| Crystal | Case | Method | Remark | Reverse barrier referenced to the products adsorbed separately [eV] |
|---|---|---|---|---|
| the reaction Si2H6* → 2 SiH3* on Mo(110) precovered with 10.7 O per nm² | 1.12 nm² cell | RPBE//rev-vdW-DF2 | the layer rearranges into a higher form than its reference, and a lower one may exist; an adsorbed state may be short-lived; the layer has a lower arrangement that the search missed | 2.19 |